Computed values

r2SCAN+rVV10 gives a 5-layer stack of WS2 in AbA BcB CbC BcB AbA stacking (sites lettered from the bottom, anions in capitals) (remark: not checked against measurements) a site-averaged electrostatic potential difference φ_2 − φ_1 (layers indexed bottom to top) of -47.0 mV, an interlayer charge transfer (electrons moving from layer 1 up to layer 2) of 1.66 ×10¹² cm⁻², a site-averaged electrostatic potential difference φ_3 − φ_2 (layers indexed bottom to top) of -0.3 mV, an interlayer charge transfer (electrons moving from layer 2 up to layer 3) of -0.02 ×10¹² cm⁻², a site-averaged electrostatic potential difference φ_4 − φ_3 (layers indexed bottom to top) of 0.3 mV and an interlayer charge transfer (electrons moving from layer 3 up to layer 4) of 0.02 ×10¹² cm⁻². r2SCAN+rVV10 gives a 5-layer stack of WSe2 in AbA CaC AcA CaC AcA stacking (site order: bottom to top, uppercase = anion) (remark: not checked against measurements) a site-averaged electrostatic potential difference φ_2 − φ_1 (layers indexed bottom to top) of 53.6 mV, an interlayer charge transfer (electrons moving from layer 1 up to layer 2) of -1.49 ×10¹² cm⁻², a site-averaged electrostatic potential difference φ_3 − φ_2 (layers indexed bottom to top) of 0.6 mV, an interlayer charge transfer (electrons moving from layer 2 up to layer 3) of 0.01 ×10¹² cm⁻², a site-averaged electrostatic potential difference φ_4 − φ_3 (layers indexed bottom to top) of -0.2 mV and an interlayer charge transfer (electrons moving from layer 3 up to layer 4) of 0.00 ×10¹² cm⁻². HSE06 on r2SCAN+rVV10 geometries gives the AbA/CaC/AcA polytype of 3-layer MoS2 (site order: bottom to top, uppercase = anion) (remark: not checked against measurements) a site-averaged electrostatic potential difference φ_2 − φ_1 (layers indexed bottom to top) of 55.9 mV and a site-averaged electrostatic potential difference φ_3 − φ_2 (layers indexed bottom to top) of -6.4 mV.